Simulation summary

LaRhPdSbAs [P4/nmm, No. 129] by SevenNet-0 (machine-learned potential) (remark: without LO-TO splitting) => highest phonon wavenumber at q = 0 (without LO–TO splitting) 197 cm⁻¹
MoSSe, free-standing 2D crystal by DFT-PBEsol (remark: doubtful) => ionisation energy 6.05 eV
HfNbMo2N4 [P3m1, No. 156], Ta_Nb defect, 1 in 4 by DFT-PBEsol => density of states within about 0.4 eV of the Fermi energy 0.479 states/eV per atom
Cr2FePt9 [P4/mmm, No. 123], neutral Pt_Fe defect, 48-atom cell, from the pure elements by r2SCAN+rVV10 (remark: doubtful: it includes the strain energy of another functional's geometry) => defect formation energy 1.31 eV
In3PAs2(1 0 0) surface [I-4m2, No. 119], 6.4 Å film by DFT-r2SCAN => electron affinity χ 4.44 eV
AlTiSiN(10-10) surface [P63mc, No. 186], 7.4 Å film by DFT (LDA) (remark: doubtful: the cells may differ in a second way, such as a distortion that only some of them made, so their differences needn't come from the stated change) => density of states within about 0.2 eV of the Fermi energy 0.660 states/eV per atom
MgSc2In(1 1 0) surface [Pmmm, No. 47], 5.2 Å film by DFT-HSE06 (remark: doubtful: it includes the strain energy of another functional's geometry) => surface energy σ 1.15 J m-2
Lu3Pd4 [R-3], Au substituting for Pd (site 2 of 3), 1 in 16 by r2SCAN+D3(BJ)-ATM+SOC (remark: doubtful: it includes the strain energy of another functional's geometry) => substitutional energy 0.22 eV
HfZrO(11-20) surface [P3m1, No. 156], 4.8 Å film by DFT-r2SCAN => vacuum work function 3.23 eV
PtPd3Ag2 [P21/m] by DFT-HSE06 (remark: doubtful: it includes the strain energy of another functional's geometry) => formation energy from the elements -0.06 eV/atom
Y2Pd3AgAl4 [C222, No. 21], Pt_Pd defect (4-fold site), 1 in 9 by DFT-r2SCAN => density of states within about 0.4 eV of the Fermi energy 0.567 states/eV per atom
CdZn4S3Se2 [I-4m2], (100) surface, 7.8 Å film by DFT-r2SCAN => electron affinity χ 3.68 eV
CdZn2O3(1 1 0) surface [I4/mmm, No. 139], 9.0 Å film by DFT-PBEsol => electron affinity χ 4.68 eV
CsSrBi [P4/nmm], (101) surface, 9.6 Å film by DFT-r2SCAN => ionisation energy 2.70 eV
Sc10Ga3As3 [P-62m], Si substituting for Ga, 1 in 6 by DFT (LDA) => density of states within about 0.4 eV of the Fermi energy 0.780 states/eV per atom
K2NiPbN6O12 [Fm-3, No. 202], neutral V_O defect, 44-atom cell, from the pure elements by vdW-DF-cx (remark: doubtful: it includes the strain energy of another functional's geometry) => defect formation energy 2.34 eV